When Y2Mo3Si4 [P21/c] (r2SCAN structure, axes c < a < b) is calculated with GGA-PBEsol, the mean Fermi velocity vF is 2.28 ×10⁵ m/s. When rock-salt YSe (r²SCAN geometry) is calculated with HSE (remark: the lattice has imaginary phonons at 295 K in one or more functionals), the mean Fermi velocity vF is 10.1 ×10⁵ m/s. We ran r²SCAN on B2 RuGa [Pm-3m] (r2SCAN structure) and found that its mean Fermi velocity vF is 6.88 ×10⁵ m/s. When orthorhombic Lu3Ge4 [Cmcm] (structure optimized with r2SCAN, axes chosen so that c > b > a) is calculated with r2SCAN with spin–orbit coupling, the mean Fermi velocity vF is 6.16 ×10⁵ m/s. When rhombohedral Al5Mo [R-3c] (r²SCAN geometry) is calculated with HSE, the mean Fermi velocity vF is 7.75 ×10⁵ m/s. When orthorhombic CaPdSn [Pnma] (r2SCAN cell and atomic positions, with c > a > b) is calculated with HSE, the mean Fermi velocity vF is 7.38 ×10⁵ m/s. We ran HSE on hexagonal Ba3Al5 [P6_3/mmc] (r²SCAN geometry) and found that its mean Fermi velocity vF is 4.87 ×10⁵ m/s. We ran HSE on A15 Mo3Os (r²SCAN geometry) and found that its mean Fermi velocity vF is 4.75 ×10⁵ m/s. When orthorhombic ZrPdSb [Pnma] (r2SCAN cell and atomic positions, with c > a > b) is calculated with LAK, the mean Fermi velocity vF is 3.65 ×10⁵ m/s. We ran LAK on monoclinic Pd7Se2 [P2_1/c] (r2SCAN cell and atomic positions, with c > a > b) and found that its mean Fermi velocity vF is 3.06 ×10⁵ m/s. We ran GGA-PBEsol on orthorhombic TaIr [Pmma] (relaxed using the r2SCAN functional, b the shortest axis and a the longest) and found that its mean Fermi velocity vF is 5.18 ×10⁵ m/s. We ran HSE on OsSi [Pm-3m] (r2SCAN structure) and found that its mean Fermi velocity vF is 13.7 ×10⁵ m/s.